First-principles data

Calculations on Ir4Sb4TeS3 (space group R3) (on the lattice of Ir4Bi4TeS3) with HSE yield a computed band gap Eg of 1.64 eV.

With PET-OMat-S (machine-learned potential), we obtain for Ag3Cl5 (silver chloride) (space group C2/m) (uniaxial [010] strain of +2%) a volume per atom of 27.4 Å3/atom.

With SevenNet-0 (machine-learned potential), we obtain for InGa3PSb3 (space group P3m1) a G_VRH of 15.40 GPa, an E_VRH of 40.94 GPa, a C11 of 57.03 GPa, a C12 of 28.73 GPa, a C13 of 29.05 GPa and a C33 of 75.19 GPa.

Calculations on intermetallic W7Ni (space group Im-3m) with EAM (force field) yield a lowest zone-center optical phonon frequency (negative if imaginary) of 108.2 cm⁻¹.

Calculations on C5FeO5 (space group C2/c) (at p = 1 GPa) with r2SCAN0 yield a computed lowest direct bandgap of 5.805 eV.

With r²SCAN, we obtain for Zr4Fe2Pt2SbAs3 (space group C2) (-1.5% biaxial strain in the (100) plane) (remark: doubtful) an effective mass of electrons of 0.62 mₑ.

Calculations on IrSnTe4 (space group P2/m) with rVV10 yield a volume per atom of 28.9 Å3/atom.

Calculations on Ta4ReWMnV (space group Pmm2) with r²SCAN yield a near-Fermi-level density of states (DOS, window half-width ≈ 0.4 eV) of 0.651 states/eV per atom.